Simulation summary

formula	symmetry	case	theory	result
VPd3	No. 221	+1% isotropic strain within the (001) plane	MEAM (force field)	strain energy E_s 1.563 meV/atom; average in-plane stress (tensile positive) 1.685 GPa
Fe8Ag	I4/mmm	-3.6% biaxial strain in the (001) plane, other dimensions held	PET-OMat-S (machine-learned potential)	strain energy E_s 25.45 meV/atom; average in-plane stress (tensile positive) -3.941 GPa
TiFe3Al2	P4/mmm	-2.4% biaxial strain in the (001) plane	PET-OMat-S (machine-learned potential)	strain energy E_s 11.63 meV/atom; average in-plane stress (tensile positive) -6.601 GPa
MgSnP2O8	C2/m	+1% biaxial strain in the (010) plane	MACE-MPA-0 (machine-learned potential)	strain energy E_s 0.966 meV/atom; average in-plane stress (tensile positive) 1.274 GPa
Cd2Sn2AsSb3	No. 5	-1.5% isotropic strain within the (100) plane	r²SCAN	strain energy E_s 2.796 meV/atom; average in-plane stress (tensile positive) -0.848 GPa
MoAu5	No. 10	(001) in-plane biaxial strain of +1.6%, no out-of-plane cell relaxation	SevenNet-l3i5 (machine-learned potential)	strain energy E_s 8.044 meV/atom; average in-plane stress (tensile positive) 4.324 GPa
Ti4Mn2Rh4Au2Al3Ga	No. 42	+3% axial strain along [010] at fixed cross-section	PET-OMAD-S (machine-learned potential)	strain energy E_s 10.65 meV/atom; longitudinal stress in uniaxial tension (+) or compression (−) 7.990 GPa
CaIrO3-type MgGeO3	-	(100) in-plane biaxial strain of +2%, no out-of-plane cell relaxation	PET-OMAD-S (machine-learned potential)	strain energy E_s 9.803 meV/atom; average in-plane stress (tensile positive) 8.096 GPa